With HISS, we obtain for the (110) surface of Ti5MoZn4 (P4/mmm) (6.7 Å film) a near-Fermi-level density of states (DOS, window half-width ≈ 0.2 eV) of 0.580 states/eV per atom.
Calculations on Ge2ZrF8 (C2/m) with SevenNet-0 (machine-learned potential) (remark: doubtful: it includes the strain energy of another functional's geometry) yield an E_f of -2.77 eV atom⁻¹.
Calculations on MgPd6Zn5 (Cmmm, #65) with GGA-PBEsol yield a K0 of 155 GPa.
Calculations on the Mn_Ag defect (site 1 of 3) in ordered Ag3Ta0.5Nb0.5Te4 (P-4m2, #115) (1 in 12) with GGA-PBEsol (remark: doubtful) yield a calculated largest energy gap near the Fermi level of 0.281 eV.
With r²SCAN, we obtain for the (10-10) surface plane of Ti5In (P-62m, #189) (4.4 Å film) a mean nearest-neighbour distance of 2.680 Å, a height difference between the highest and lowest nuclei in the film of 2.642 Å and a minimum distance between any two atoms of 2.608 Å.
With PET-OMat-S+D3(BJ) (machine-learned potential), we obtain for Hg4Zn4SeSTe6 (P1) a polycrystalline shear wave velocity of 1.519 km s⁻¹ and a Debye characteristic temperature from elastic data of 164.2 K.
Calculations on Al substituting for Ni in HfNiP (P-6m2) (1 in 12) with r²SCAN yield a lattice parameter a of 3.738 Å, a c-axis lattice parameter of 3.584 Å, an average distance from the dopant site to its 3 nearest neighbors of 2.273 Å and a volume change per atom of 0.805 %.
Calculations on the Ni_Zn defect (site 1 of 2) in monoclinic ZnAs2 (1 in 8) with PBEsol+DMFT yield a largest screened d-shell local moment in the paramagnetic phase of 0.017 μ_B and a largest instantaneous d-shell moment m_inst of 0.583 μ_B.